Sc in place of one Al atom 5.7 Å below the Al-terminated NiAl(100) surface
functional: rev-vdW-DF2
height of Sc above the clean surface's top atoms: -5.68 Å
displacement of Sc from the lattice site: 0.04 Å
distance from Sc to the nearest Ni: 2.56 Å
distance from Sc to the nearest Al: 2.90 Å
Bader charge of Sc: 1.34 e
largest displacement of a host atom: 0.11 Å

polar orthorhombic (Pca21) ZrO2 with In on 6.25% of the cation sites and compensating vacancies on 1.56% of the O sites, clamped to the polar phase's (001) plane at +2% biaxial strain, in its own lowest orientation, one quasi-random Zr30In2O63 cell
functional: LDA
remark: not checked against measurements
calculated band gap (counting any defect levels): 3.40 eV

Hf(NMe2)4 adsorbed on Ge(110), with one H on each top Ge atom, molecular adsorption, coverage 0.74 nm⁻²
functional: RPBE-D3//r2SCAN+rVV10
remark: not checked against measurements
adsorption energy (negative if bound): -0.58 eV

α-In2Se3-type monolayer of Al2SeTe2 (Te-Al-Se-Al-Te from the bottom), whole-cell coherent switching, frozen lattice
functional: LDA
remark: not checked against measurements; the gap closes away from the polar form, so it's sensitive to the k-mesh
switching barrier: 164.23 meV per 5-atom cell

gaseous ScCl2(NiPr2), name: dichloro(diisopropylamido)scandium
functional: B2GP-PLYP-D3(BJ)//ωB97X-D3(BJ)
remark: not checked against measurements
vertical ionization energy: 8.26 eV
adiabatic ionization energy: 7.77 eV
vertical electron affinity: -0.04 eV
adiabatic electron affinity: 0.84 eV
anion vertical detachment energy: 1.21 eV

monoclinic Al7BN8 (space group Cm, #8), K on the Al site, at the 4b lattice site of an ordered alloy, with 4 nitrogen neighbours averaging 1.90 Å from the site, grown to favour this defect most, with potassium at a chemical potential of 0 eV and aluminum at -2.23 eV, taking the pure elements as zero
functional: r2SCAN with HSE06 band edges
remark: a lower state may be missing; the host itself is unstable; the chemical potentials are unsure; not converged with the cell's size; not checked against measurements
formation energy with Fermi level at valence band top (charge -2): 10.02 eV
formation energy with Fermi level in mid gap: 4.94 eV

splitting of HCOOH* into HCO* and OH* on the (110) face of molybdenum with preadsorbed oxygen at 10.7 × 10¹⁴ cm⁻², slab cell with a surface area of 1.12 nm²
functional: RPBE//rev-vdW-DF2
remark: the layer rearranges into a lower form than its reference; the layer has a lower arrangement that the search missed; the barrier may be far too high, as the path may not begin at the reactant's lowest pose; counts from the reactant's rearranged layer; the top may be too high, as its layer is in a higher form than the reactant's
activation barrier from the adsorbed reactant: 0.69 eV

In-Ga-Zn oxide (amorphous, 1:3:2 metal atomic ratio), H atom (neighbours Ga at 1.58 Å (which has 4 O), Zn at 2.09 Å (4 O); nearest O at 2.66 and 2.70 Å) at an O vacancy with one H 3.6 Å away (charge 0; as H on metal; the missing O was bonded to 1 Ga and 3 Zn; the metals nearest to the vacant site are Zn at 1.4 Å, Ga at 1.8 Å, Ga at 3.2 Å, Zn at 3.4 Å and Ga at 3.6 Å)
functional: HSE06 on r2SCAN geometries
remark: not checked against measurements; a learned potential made the glass; this form is never the stable one in HSE06
isotropic ¹H hyperfine coupling: 1.4 MHz
principal ¹H hyperfine value (smallest in size): 0.4 MHz
principal ¹H hyperfine value (middle in size): 0.5 MHz
principal ¹H hyperfine value (largest in size): 3.1 MHz

orthorhombic Si2Ti (space group Fddd, #70), Be on the Ti site, chemical potentials bounded by the elemental phases or spontaneous vacancy formation, competing compounds not considered
functional: optB86b-vdW on r2SCAN geometries
remark: not checked against measurements
solution energy (Ti-rich, Be from bulk Be): 3.77 eV
solution energy (Si-rich, Be from bulk Be): 2.11 eV

single Ga atom adsorbed on Ni(100)
functional: transition-state theory on RPBE
remark: the same calculation in r2SCAN+rVV10 missed its lab check on barriers
rate per path of hopping in the easiest direction (25 °C): 430000 s⁻¹
rate per path of hopping in the easiest direction (100 °C): 1.1e+07 s⁻¹
rate per path of hopping in the easiest direction (250 °C): 4.5e+08 s⁻¹
rate per path of hopping in the easiest direction (400 °C): 3.5e+09 s⁻¹

HCOOH* dissociation to CHOH* and O* on Rh(211) with 1.7 preadsorbed methylcyclopentadienyl groups per nm², slab cell with a surface area of 1.78 nm²
functional: r2SCAN+rVV10//rev-vdW-DF2
remark: the same calculation in rev-vdW-DF2 missed its lab check on clean surfaces' barriers; the layer has a lower arrangement that the search missed; the slab's lower magnetic state isn't used; the clean surface's cell may differ in width
energy of the transition state less that on the clean surface, both relative to the gas: -0.07 eV

4H-CSi, Sc–Cl complex (Sc_Si–Cl_C), 4H polytype, charge -1, spin 1/2, on the hexagonal site of C and the quasi-cubic site of Si, about C1 symmetry, nucleus: C with 4 Si at 1.84 to 1.90 Å, 1.84 Å from the atom with the most spin
functional: HSE06
principal ¹³C hyperfine value (smallest in size): 29.2 MHz
principal ¹³C hyperfine value (middle in size): 29.6 MHz
principal ¹³C hyperfine value (largest in size): 35.1 MHz
core-polarization part of the isotropic ¹³C hyperfine coupling: -0.32 MHz

α-cristobalite SiO2(101) with 4.9 single silanols per nm², reaction Si-O-H* + GaMe3 → Si-O-GaMe2* + CH4 (next cycle's ligand exchange; following O-H* + SiCl4 → O-SiCl3* + HCl and then O-SiCl3* + H2O → O-SiCl2(OH)* + HCl and then O-SiCl2(OH)* + H2O → O-SiCl(OH)2* + HCl and then O-SiCl(OH)2* + H2O → O-Si(OH)3* + HCl; the grafted Si is bonded to one O of the surface), 1.63 nm² cell
functional: r2SCAN+rVV10
highest occupied level of the slab (after the step, with any gaseous product gone, relative to vacuum): -6.90 eV
lowest unoccupied level of the slab (after the step, with any gaseous product gone, relative to vacuum): -1.60 eV
change in the cell's outward dipole (after the step, with any gaseous product gone, from the surface before the step): -0.16 e Å

amorphous GaZnO_x (Ga/Zn = 1/1), O atom (bonded to 1 Ga and 3 Zn; 2.82 Å from the defect) at an O vacancy (charge 0; the missing O was bonded to 2 Ga and 1 Zn; nearest metals Zn at 1.5 Å, Ga at 1.6 Å, Ga at 2.5 Å, Zn at 3.0 Å and Ga at 3.3 Å)
functional: HSE06 on r2SCAN geometries
remark: such values missed their lab check; a learned potential made the glass; the sign means little, as η is near 1
quadrupole coupling C_Q of ¹⁷O: 1.32 MHz

reaction CuH* → Cu* + H* on Al/Cu-terminated θ-CuAl2(101)
functional: RPBE//rev-vdW-DF2
remark: this method puts whole depositions too far uphill
reaction energy (each species adsorbed separately): -0.19 eV

a 5-atom Ta cluster on monolayer MoTe2, lowest form found, unreacted with the surface
functional: rev-vdW-DF2
remark: the same calculation in r2SCAN+rVV10 missed its lab check; rests on an intact structure that is metastable against reacting with the surface
binding energy per atom against isolated adatoms (positive if bound): 3.12 eV
energy to detach one atom as an isolated adatom: 4.38 eV
energy to split into adsorbed clusters of 3 and 2 atoms: 5.61 eV

adsorbed Ge monomer on clean NiSi(010) (Miller indices referred to the Pnma cell with shortest edge b)
functional: r2SCAN+rVV10
remark: not checked against measurements; probably depends on the cell's size; the thin slab distorts; the surface is metastable, as it has a lower form
adsorption energy from the free atom (negative if bound): -4.808 eV

bare Ti(0001), ordered monolayer of the phosphonic acid C8H19O3P (R-PO(OH)2 → RPO3H* + ½ H2, R = octyl), 3.37 molecules per nm², 1 per cell
functional: r2SCAN+rVV10 on rev-vdW-DF2 geometries
remark: this kind of calculation missed its lab check; r2SCAN+rVV10's magnetism here may be an artefact; such changes were mostly too negative; a packing that reacted further is lower, so the layer may not last; without spin, though the layer may be magnetic
change in work function on coating: -2.11 eV

C on N's site with added H near the interface of Al2O3 on GaN(0001), 6.1 Å inside GaN from interface 2, Al2O3/GaN on the (000-1) N face
functional: HISS
remark: one site in one model; the passivant doesn't stay bonded at the defect; not checked against measurements
binding energy (positive if bound) relative to a free H atom (charge +1 before and after): 3.05 eV

gaseous As(OH)(OiPr)2, name: hydroxydiisopropoxyarsine
functional: binary-encounter-Bethe (BEB) theory on Hartree-Fock orbitals with an ωB97M-V threshold
remark: not checked against measurements
electron energy at the peak of the ionization cross section: 82 eV

amorphous Ga-Zn oxide (Ga:Zn = 2:1), Zn atom (bonded to 4 O and 1 H; to 4 O without the defect; 2.11 Å from the defect) at interstitial H (charge -1; as H on metal; nearest metals Ga at 1.6 Å, Zn at 2.1 Å, Ga at 2.3 Å, Ga at 2.9 Å and Ga at 3.1 Å)
functional: HSE06 on r2SCAN geometries
remark: such values missed their lab check; a learned potential made the glass; usually not the lowest form at this charge; includes a lasting rearrangement of the glass
quadrupole coupling C_Q of ⁶⁷Zn: -24.4 MHz

a shorted capacitor of tetragonal (P4mm) PbZr0.5Ti0.5O3 (001) between Rh-ended RhAl(001) electrodes, 16 cation planes thick, ending in (Zr,Ti)O2 below and PbO above, ordered alloy, CsCl-type RhAl strained to fit the film, abrupt single-domain model
functional: RPBE on r2SCAN+rVV10 geometries
remark: not checked against measurements; the electrode is strained by up to 5.2%; a band edge is near the Fermi level in r2SCAN+rVV10, so carriers may spill into the film; such voltages were far off in lab checks, mostly with the wrong sign
built-in voltage (top electron barrier minus bottom, at zero displacement field): 0.61 V

ZrSiO4 (space group I41/amd), P on Si's site next to a vacancy of O, charge +1, atom: P with 3 O at 1.60 Å, part of the defect
functional: r²SCAN
Bader charge of P (ground state): 2.30 e

monoclinic HfO2 (space group P21/c, #14), Se on the O site, charge +3, spin 1/2, on the O site with 3 Hf at a mean 2.08 Å, about C1 symmetry, nucleus: O with 1 Se at 1.98 Å and 3 Hf at 2.13 to 2.24 Å, 1.98 Å from the atom with the most spin
functional: DD-PBE0 on HSE06 geometries
remark: this charge is never the stable one
isotropic ¹⁷O hyperfine coupling a: -22.6 MHz
axial ¹⁷O hyperfine coupling b (A∥ = a + 2b): -15.7 MHz
quadrupole coupling eQVzz/h of ¹⁷O: -5.27 MHz
net spin on the atom (in its Voronoi cell): 0.093 electrons